Computed values

formula & space group & system & theory & remark & energy relative to the ordered P21 structure [meV/atom] \\
\hline
ordered PdTe0.5Se0.5S & No. 1 & P1 order with 44% unlike pairs & AM05 & doubtful: it includes the strain energy of another functional's geometry & -5.096 \\
intermetallic CoPtAl2 & No. 146 & - & LDA & doubtful: it includes the strain energy of another functional's geometry & -8.425 \\